DFT results

When a surface O atom (bonded to H and Al, and to Sn of the adsorbate; 0.2 Å below the adsorbate-free surface's top heavy atom) beside intact adsorbed SnCl4 on a-Al2O3 (7.2 OH/nm²) (at a coverage of 0.90/nm²) is calculated with HSE06 ΔSCF on r2SCAN+rVV10 geometries (remark: its lab check passed, but had no case like this; one small patch, and a learned potential made the glass; the surface is metastable, as it has a lower form), the core-level O 1s binding energy (from the vacuum level of the adsorbate-free surface, calibrated to one measured line) is 537.49 eV and the core-level O 1s binding-energy shift (relative to the substrate's own line) is 1.50 eV. When a surface O atom (bonded to 2 Hf, and to Ti of the adsorbate; 0.6 Å below the adsorbate-free surface's top heavy atom) beside intact adsorbed TiCl4 on monoclinic HfO2(-111) hydroxylated to 2.3 bridged and 2.3 terminal OH groups/nm² (at a coverage of 0.76/nm²) is calculated with PBEsol ΔSCF on r2SCAN+rVV10 geometries (remark: its lab check passed, but had no case like this; a bond of the surface opens), the core-level O 1s binding energy (from the vacuum level of the adsorbate-free surface, calibrated to one measured line) is 536.15 eV and the core-level O 1s binding-energy shift (relative to the substrate's own line) is 0.81 eV. When a surface O atom (bonded to 2 Si, and to Hf of the adsorbate; 1.5 Å below the adsorbate-free surface's top heavy atom; one of 2 alike) beside intact adsorbed HfI4 on amorphous SiO2 bearing 4.1 silicon-bound CH3 groups per square nanometer (at a coverage of 0.69/nm²) is calculated with PBEsol ΔSCF on r2SCAN+rVV10 geometries (remark: its lab check passed, but had no case like this; one small patch, and a learned potential made the glass; at best metastable, as a reacted form is lower), the core-level O 1s binding energy (from the vacuum level of the adsorbate-free surface, calibrated to one measured line) is 537.73 eV and the core-level O 1s binding-energy shift (relative to the substrate's own line) is 0.43 eV. When an O atom (in Cl3MoO; bonded to Mo) of reacted MoOCl4 (split into Cl3MoO (on Mo and O) and Cl (on Mo)) on O-covered Mo(110) (0.50 ML, threefold sites, 2×1) (at a coverage of 0.89/nm²) is calculated with PBEsol ΔSCF on r2SCAN+rVV10 geometries (remark: its lab check passed, but had no case like this; other products may be lower), the core-level O 1s binding energy (from the Fermi level, calibrated to one measured line) is 530.65 eV. When an O atom (bonded to 3 Ru of the surface) of reacted O3 (split into O (on Ru) and O2 (on Ru)) on (2×2)-O/Ru(0001) (0.25 ML, hcp hollow) (at a coverage of 0.99/nm²) is calculated with r2SCAN ΔSCF on r2SCAN+rVV10 geometries (remark: other products may be lower), the core-level O 1s binding energy (from the Fermi level, calibrated to one measured line) is 530.00 eV. We ran HSE06 ΔSCF on r2SCAN+rVV10 geometries on a surface O atom (bonded to H and Ga; accepting 2 H bonds from O, donating an H bond to O; 0.2 Å below the surface's top heavy atom; one of 6 alike) of hydroxylated (010) surface of β-Ga2O3 with OH densities of 5.8 nm⁻² (terminal) and 5.8 nm⁻² (bridging) (remark: its lab check passed, but had no case like this) and found that its core-level O 1s binding energy (from the vacuum level, calibrated to one measured line) is 536.29 eV and its core-level O 1s binding-energy shift (relative to the substrate's own line) is 0.53 eV. When a surface O atom (bonded to 3 Ti, and to Mo of the adsorbate; 1.3 Å below the adsorbate-free surface's top heavy atom) beside the adsorbed product of the step MoO2Cl2 → MoO2Cl* + Cl* on bare rutile TiO2(110) (coverage 0.87 per nm²) is calculated with HSE06 ΔSCF on r2SCAN+rVV10 geometries (remark: its lab check passed, but had no case like this; the product may have lower forms), the core-level O 1s binding energy (from the vacuum level of the adsorbate-free surface, calibrated to one measured line) is 536.20 eV and the core-level O 1s binding-energy shift (relative to the substrate's own line) is 0.06 eV. When a surface O atom (bonded to 3 Zr, and to Ru of the adsorbate; 1.0 Å below the adsorbate-free surface's top heavy atom) beside intact adsorbed RuO4 on hydroxylated monoclinic ZrO2(-111), with 4.5 bridging OH per nm² (coverage 0.75 per nm²) is calculated with r2SCAN ΔSCF on r2SCAN+rVV10 geometries (remark: its lab check passed, but had no case like this; a bond of the surface opens), the core-level O 1s binding energy (from the vacuum level of the adsorbate-free surface, calibrated to one measured line) is 534.63 eV, the core-level O 1s binding-energy shift (relative to the substrate's own line) is -0.03 eV, the initial-state part of the O 1s shift (relative to the substrate's own line) is 0.45 eV and the final-state (screening) part of the O 1s shift (relative to the substrate's own line) is -0.48 eV. When a surface O atom (bonded to Zn, and to Mo of the adsorbate; 0.2 Å below the adsorbate-free surface's top heavy atom) beside intact adsorbed MoF6 on a-InGaZnO4 (6.9 OH/nm²) (at a coverage of 0.86/nm²) is calculated with PBEsol ΔSCF on r2SCAN+rVV10 geometries (remark: its lab check passed, but had no case like this; one small patch, and a learned potential made the glass; the surface is metastable, as it has a lower form; at best metastable, as a reacted form is lower; a bond of the surface opens; less sure, as electrons probably drifted into a level that the hole pulls down), the core-level O 1s binding energy (from the vacuum level of the adsorbate-free surface, calibrated to one measured line) is 536.31 eV and the core-level O 1s binding-energy shift (relative to the substrate's own line) is 1.67 eV. When a surface O atom (bonded to Si, and to Mo of the adsorbate; level with the adsorbate-free surface's top heavy atom) beside the adsorbed product of the step O-H* + MoO2Cl2 → O-MoO2Cl* + HCl on dimerized Si(100) (2×1) fully covered by OH/H pairs, one per dimer, with the OH groups in line along one side of the row (at a coverage of 0.85/nm²) is calculated with PBEsol ΔSCF on r2SCAN+rVV10 geometries (remark: its lab check passed, but had no case like this; the product may have lower forms), the core-level O 1s binding energy (from the vacuum level of the adsorbate-free surface, calibrated to one measured line) is 536.16 eV. We ran PBEsol ΔSCF on r2SCAN+rVV10 geometries on an O atom (in C5H7O2; bonded to C, and to Mg of the surface; accepting an H bond from O; one of 2 alike) of reacted acetylacetone (enol) (split into C5H7O2 (on Mg) and H (on O)) on clean MgO(100) slab (at a coverage of 0.71/nm²) (remark: other products may be lower) and found that its core-level O 1s binding energy (from the vacuum level of the adsorbate-free surface, calibrated to one measured line) is 535.57 eV and its core-level O 1s binding-energy shift (relative to the substrate's own line) is 1.53 eV. We ran RPBE ΔSCF on r2SCAN+rVV10 geometries on an O atom (bonded to 2 O) of intact adsorbed O3 on clean Cu(111) (at a coverage of 1.14/nm²) (remark: at best metastable, as a reacted form is lower) and found that its core-level O 1s binding energy (from the Fermi level, calibrated to one measured line) is 532.22 eV.